Simulation summary

A Ga atom (bonded to 5 O; to 4 O without the defect; 3.50 Å from the defect) at interstitial H (charge -1; as H on metal; nearest metals Ga at 1.5 Å, In at 2.2 Å, Ga at 2.7 Å, Ga at 3.1 Å and Ga at 3.2 Å) in amorphous In-Ga oxide (In:Ga = 1:5) was studied in DFT-r2SCAN (remark: such values missed their lab check; a learned potential made the glass; usually not the lowest form at this charge), where its quadrupole coupling C_Q of ⁷¹Ga equals 18.0 MHz and its field-gradient asymmetry η equals 0.80.
A Ga atom (bonded to 4 O; 3.52 Å from the defect) at an O vacancy (charge 0; the missing O was bonded to 3 Ga; nearest metals Ga at 1.6 Å, Ga at 1.7 Å, Ga at 2.1 Å, Zn at 2.8 Å and Ga at 3.0 Å) in amorphous Ga-Zn oxide (Ga:Zn = 5:1) was studied in HSE06 on r2SCAN geometries (remark: such values missed their lab check; a learned potential made the glass), where its quadrupole coupling C_Q of ⁷¹Ga equals -12.5 MHz.
Within DFT-r2SCAN, a Ga atom (bonded to 4 O; 2.99 Å from the defect) at an O vacancy with one H 2.3 Å away (charge -1; as H on metal; the missing O was bonded to 3 Ga; the metals nearest to the vacant site are Ga at 1.0 Å, Ga at 1.7 Å, Ga at 3.0 Å, Ga at 3.5 Å and Ga at 3.6 Å) in amorphous Ga2O3 (remark: such values missed their lab check; a learned potential made the glass; metals trap two of the electrons; includes a lasting rearrangement of the glass) is found to have a quadrupole coupling C_Q of ⁷¹Ga of 11.7 MHz and a field-gradient asymmetry η of 0.44.